Simulation summary

Q: What does r2SCAN+D3(BJ) give for tetragonal BrNTh in P4/nmm, No. 129?
A: The calculated minimum direct energy gap is 3.083 eV.